1. parallel bilayer of InSe in AbbA AbbA stacking, 1 GPa pressure applied perpendicular to the layers, first letter is the lowest site, anion sites in capitals: DFT (LDA) (remark: not checked against measurements) energy (enthalpy) relative to AbbA BccB stacking 149.27 meV per unit cell, spacing of the atomic planes bounding the van der Waals gap 3.508 Å
2. polar orthorhombic (Pca21) HfO2 with uncompensated vacancies on 6.25% of the O sites, stress-free, Hf32O60 cell, uniform polarization reversal with oxygen crossing the cation planes, through Pbcm: DFT (r2SCAN) (remark: not checked against measurements) transition-state energy for polarization switching, relative to the initial polar state 134.1 meV per formula unit, total energy change on polarization reversal with the dopant configuration frozen 0.0 meV per formula unit, spontaneous polarisation along c, taken as half the switched charge 67.1 μC/cm²
3. the reaction NO* → N* + O* on Mo(111): RPBE//rev-vdW-DF2 (remark: not checked against measurements) reaction energy relative to isolated adsorbed species, without coadsorbate interactions -2.48 eV
4. dissociative electron ionisation of an isolated SeCl(NH₂) molecule giving neutral Se(NH₂), Cl⁺ and 2 outgoing electrons: r²SCAN-D4//ωB97X-D3(BJ) (remark: not checked against measurements) thermodynamic energy threshold E_thr at 0 K 15.63 eV
5. InGaZnO4 (space group P2/m), N on O's site, with its cations ordered, on the O site with 2 Ga + 2 Zn neighbours at a mean 2.03 Å, net spin 1 μB at charge 0 and 0 μB at charge -1: DD-r²SCAN (remark: such values missed their lab check) E(q = 0, Req of q = -1) − E(q = 0, Req of q = 0) 1.18 eV, Huang–Rhys factor S for relaxation in charge state 0 from the geometry of charge state -1 40, effective phonon frequency ħΩ for charge state 0 in the 0/-1 configuration coordinate diagram 25 meV, E(q = -1, Req of q = 0) − E(q = -1, Req of q = -1) 1.27 eV, Huang–Rhys factor S for relaxation in charge state -1 from the geometry of charge state 0 39, effective phonon frequency ħΩ for charge state -1 in the 0/-1 configuration coordinate diagram 29 meV
6. wurtzite ZnO with Mg on 66.7% of the cation sites, (0001) film at -3% biaxial strain, one quasi-random Mg32Zn16O48 cell, lowest unconstrained path found for polarization reversal in 48 formula units: DFT (LDA) (remark: not checked against measurements) transition-state energy for polarization switching, relative to the initial polar state 70.3 meV per formula unit
7. gaseous MoMe⁻, quintet, anion of: methylmolybdenum: PBE0-D3(BJ)//ωB97X-D3(BJ) spin-state electronic energy gap (septet minus quintet) 0.14 eV
8. α-quartz SiO₂(0001) with 9.7 OH per nm², all in geminal Si(OH)2 pairs, etch step (*O)2Si(OH)2 + HF(g) + HF(g) → (*O)SiF(OH)2 + *OH + HF(g) (HF breaking the Si-O back bond, with a second HF as the proton's relay), 1.44 nm² surface cell: r²SCAN+rVV10 (remark: the saddle covers only a later part of the step) qTS(O) of the reacting atom (Bader) -1.49 e, qTS(Si) of the reacting atom (Bader) 3.34 e
9. bare W(110), reaction [C4H4S]* + Mo(CO)6 → [C4H4S]Mo(CO)5* + CO at a full inhibitor layer of thiophene (bound by thiophene → C4H4S*; 2.7 per nm²), 1.48 nm² cell, gas at 10 Pa: transition-state theory on r²SCAN+rVV10 (remark: not checked against measurements; from a constrained structure, not a true saddle; other bonds change too; the top may be a constrained point on the way into the layer; with estimated vibrations) log10 of the net rate per site in s⁻¹ at 150 °C, for this reaction in the absence of competing ones -3.3, log10 of the net rate per site in s⁻¹ at 250 °C, for this reaction in the absence of competing ones -3.1, log10 of the net rate per site in s⁻¹ at 350 °C, for this reaction in the absence of competing ones -2.9
10. oxygen at a coherent Σ3 (111)[1-10] twin boundary in face-centered cubic copper, at interstitial sites, 6.02 atoms nm⁻² of solute: DFT (r2SCAN) nearest-neighbour O–Cu spacing (minimum) 2.00 Å, Bader partial charge on the O solute -1.16 e, normal expansion relative to the clean grain boundary 0.55 Å
11. reaction Ru(CH2CHCH2)2(cod)* → Ru(cyclo[CCH2CH2CHCHCH2CH2CH])(CH2CHCH2)2* + H* on Ru(0001), cod: 1,5-cyclooctadiene: harmonic transition-state theory on rev-vdW-DF2 (remark: this method missed its lab check on barriers; it probably has a faster way to split) base-10 logarithm of the forward reaction rate constant in s⁻¹ at 200 °C 7.3, base-10 logarithm of the forward reaction rate constant in s⁻¹ at 300 °C 8.3, base-10 logarithm of the forward reaction rate constant in s⁻¹ at 400 °C 9.0, log10 of the reverse rate constant in s⁻¹ at 300 °C, per site at unit coverages -15.1, log10 of the reactive sticking coefficient at 300 °C 0.0
12. H-terminated 4H-SiC(000-1) (except at the reaction site), reaction SiH3* + H* → SiH2* + H2(g) (elimination from an adsorbed fragment; the group's H leaves with the other site's H) at two neighbouring top atoms (C-SiH3 and C-H), 0.98 nm² supercell: HSE06-D3(BJ)//r²SCAN+rVV10 (remark: not checked against measurements) reaction energy to the separated products 2.04 eV, reaction energy (to the adsorbed products, before desorption) 1.95 eV, E_des of the gas-phase product 0.08 eV
13. initially bare rutile TiO2(110), after replacing 3.5 O per nm² by 2 Cl each, 1.15 nm² cell: r²SCAN+rVV10 (remark: sensitive to the slab's thickness) mean Bader charge per added chlorine atom bonded to 1 Ti -0.50 e, d(Cl-Ti), mean for added Cl bonded to 1 Ti 2.216 Å
14. reaction Ta(N(CH3)2)4(NH3)* → Ta(N(CH3)2)4* + NH3* on N-terminated ε-TaN(10-11): r²SCAN+rVV10//rev-vdW-DF2 (remark: the same calculation in rev-vdW-DF2 missed its lab check) activation energy from the adsorbed reactant 0.43 eV
15. a-In₂O₃, O atom (bonded to 4 In; 3.71 Å from the defect) at interstitial H (charge +1; as a hydroxyl; nearest metals In at 2.7 Å, In at 2.8 Å, In at 3.1 Å, In at 3.2 Å and In at 3.2 Å): DFT (r2SCAN) (remark: such values missed their lab check; a learned potential made the glass; includes a lasting rearrangement of the glass) ¹⁷O quadrupole coupling C_Q (eQV_zz/h) -2.27 MHz, asymmetry parameter η of the electric field gradient tensor 0.32
16. [MnCl₃(H₂O)₂]⁻ anion in water, trigonal bipyramidal, sextet: B3LYP-D4/C-PCM with no outer waters length of the O–H bond to the most positive H atom 0.972 Å, zero-point energy (ZPE) 130.8 kJ/mol, CN(Mn) 5
17. h-BN-like bulk AlN (layers kept flat) with 8.33% cation-site Hf and 8.33% anion-site C substitution, zero stress, one Al₄₄Hf₄C₄N₄₄ special quasirandom structure (SQS): DFT (PBEsol) (remark: not checked against measurements) energy difference from the wurtzite phase, E − E_wurtzite 153.2 meV per formula unit
18. Ag in place of one Pt atom 2.3 Å below the Pt(111) surface: rev-vdW-DF2 Ag z-coordinate relative to the top atoms of the clean slab (positive towards vacuum) -2.26 Å, displacement Δr of Ag from its nominal lattice site 0.04 Å, Ag–Pt nearest-neighbour distance 2.79 Å, net Bader charge of Ag 0.28 e, maximal displacement magnitude among host atoms 0.04 Å
19. wurtzite AlN (space group No. 186), interstitial Mg atom (Mgᵢ), +2 charge state, 1 × 10²⁰ defects per cm³, excluding scattering by free carriers, isotropic average: PBEsol (partly with r²SCAN force constants) + T-matrix and Boltzmann transport (remark: the same calculation in r2SCAN missed its lab check on dopants that give free carriers; the defect's scattering is probably a little low) κL at 200 K 262 W m⁻¹ K⁻¹, κL at 400 K 122 W m⁻¹ K⁻¹, κL at 600 K 83.4 W m⁻¹ K⁻¹
20. Ge-doped monoclinic Hf₀.₅Zr₀.₅O₂ (P21/c) with 6.25% of cation sites substituted, epitaxially strained to the (111) plane of the polar phase at +3% biaxial strain, in its own lowest-energy orientation, single Hf₁₅Zr₁₅Ge₂O₆₄ SQS: DFT (PBEsol) (remark: not checked against measurements) shortest pseudocubic lattice parameter 4.966 Å, intermediate axis length of the pseudocubic unit cell 5.164 Å, pseudocubic long-axis length 5.302 Å
21. amorphous Si₃N₄ with 4.3 NH₂ and 4.3 NH per 100 Å² of surface, chlorotrimethylsilane adsorbed, surface cell area 1.16 nm², p = 10 Pa: transition-state theory on optB88-vdW//r²SCAN+rVV10 (remark: not checked against measurements; one patch of a glass that a learned potential made; the slab has a lower form) log10 of the fractional coverage of physisorbed or chemisorbed intact molecules in equilibrium with the gas at 250 °C, not counting reactions -6.4
22. the reaction acac* → CH3C(O)CHC(CH2)O* + H* on Si-terminated NiSi2(111), acac: acetylacetonate: rev-vdW-DF2 (remark: not checked against measurements) reaction energy relative to isolated adsorbed species, without coadsorbate interactions 0.02 eV
23. clean RuAl(110), C atom (in C10H9Ru; bonded to 2 C and Ru, and to Ru of the surface) of reacted RuCp2 (split into C10H9Ru (on Al and Ru) and H (on Ru)), adsorbate coverage of 1.00 per nm²: r²SCAN ΔSCF on r²SCAN+rVV10 geometries (remark: its lab check passed, but had no case like this; other products may be lower) C 1s core-electron binding energy (CEBE) from EF on a scale anchored to one measured line 284.43 eV
24. the aqueous cleavage of the Si-O bond of Si(OSiH3)2F-OSiH3 (a cluster model of SiO2) by HF with HCl, 3 further explicit waters, etchant at 1 mol/L, its parts already together, associative path: ωB97M-V/C-PCM//B3LYP-D4 (remark: this method missed its lab check) Gibbs free energy of activation ΔG‡ at 25 °C for the greatest climb from the reactants or any previously reached minimum 74.6 kJ/mol, log10 of the reaction rate per bond in 1/s from the Eyring equation at 25 °C with the preassociated etchant complex at 1 M -0.3
25. dimer-reconstructed Si(100)-(2×1) surface with each dimer atom capped by one F, etch step (*Si)2(*SiF)Si• + SF6(g) → (*Si)2(*SiF)SiF + SF5(g) (the dangling bond taking F from SF6), 1.18 nm² surface cell: transition-state theory on HSE06-D3(BJ)//r²SCAN+rVV10 (remark: this method missed its lab check on barriers; semilocal DFT tends to lower or remove radicals' barriers) log10 of the rate of passing over the activation barrier in s⁻¹ per available site, gas reactant at 1 Torr, 25 °C -4.6, log10 of the rate of passing over the activation barrier in s⁻¹ per available site, gas reactant at 1 Torr, 250 °C -1.1, log10 of the rate of passing over the activation barrier in s⁻¹ per available site, gas reactant at 1 Torr, 600 °C 1.0, log10 of the rate constant (s⁻¹) from the adsorbed state at 25 °C 2.5, log10 of the rate constant (s⁻¹) from the adsorbed state at 250 °C 7.2, log10 of the rate constant (s⁻¹) from the adsorbed state at 600 °C 9.8
26. perovskite SrTiO3 with 5 Zr for Ti in 8 formula units, one quasi-random cell, stress-free, space group P1, pseudocubic axes a ≤ b ≤ c: PBEsol on r²SCAN+rVV10 geometries (remark: not checked against measurements) mean Z*aa(Zr) 6.07 e, average Z*bb(Zr) 6.07 e, mean Born effective charge Z*cc of Zr 6.27 e, mean Z*aa(O) -2.84 e, average Z*bb(O) -2.85 e, mean Born effective charge Z*cc of O -2.93 e
27. Mo₃Si (space group No. 223), Mo-site vacancy (VMo): DFT (PBEsol) (remark: the same calculation in r2SCAN missed its lab check on diffusion in compounds) activation energy for migration 1.35 eV, Ea of diffusion including the defect formation energy, stoichiometric compound at 300 °C 3.48 eV
28. gaseous Fe(CO)4(CNMe), name: tetracarbonyl(methyl isocyanide)iron: ωB97X-D3(BJ) Hirshfeld atomic charge of Fe -0.08 e, least positive net Hirshfeld charge on one coordinated CO -0.05 e, most positive carbonyl ligand charge (Hirshfeld) 0.02 e, Hirshfeld charge on the methyl isocyanide ligand 0.21 e
29. the reaction CH3CH(CH3)NCHCNCH(CH3)CH3* → CH3CH(CH3)NCCHNC(CH3)CH3* + H* on Co/Si-terminated CoSi(100): optB88-vdW//rev-vdW-DF2 (remark: not checked against measurements) reaction energy relative to isolated adsorbed species, without coadsorbate interactions 0.55 eV
30. Ge on Ga's site with added H near the interface of amorphous Al2O3 on amorphous InGa3Zn2O8, 2.1 Å into the amorphous InGa3Zn2O8 from interface 1: hybrid DFT (HSE06) (remark: one site in one model; includes a wider rearrangement of the stack; not checked against measurements) H dissociation energy to interstitial H 5.5 Å into a-InGa₃Zn₂O₈, EF at the VBM of a-InGa₃Zn₂O₈ -0.18 eV, E_bind (> 0 if bound) relative to interstitial H 5.5 Å into amorphous InGa₃Zn₂O₈, EF at mid-gap (a-InGa₃Zn₂O₈) -0.18 eV, Eb(H) referenced to H interstitial 5.5 Å inside a-InGa₃Zn₂O₈, bound > 0, EF = EC of a-InGa₃Zn₂O₈ -0.18 eV
31. amorphous Ga2O3, O atom (bonded to 3 Ga; 3.18 Å from the defect) at an O vacancy holding two H (charge 0; as two H on metals; the missing O was bonded to 4 Ga; nearest metals Ga at 1.8 Å, Ga at 2.1 Å, Ga at 2.2 Å, Ga at 2.3 Å and Ga at 3.2 Å): HSE06 on r²SCAN geometries (remark: such values missed their lab check; a learned potential made the glass) ¹⁷O quadrupole coupling C_Q (eQV_zz/h) 5.92 MHz
32. a-InZnO (In:Zn = 1:3), O atom (bonded to 1 In and 3 Zn at 1.93 to 2.21 Å), defect-free, melt-quenched sample 3: HSE06 on r²SCAN geometries (remark: such values missed their lab check; a learned potential made the glass) ¹⁷O quadrupole coupling C_Q (eQV_zz/h) 2.43 MHz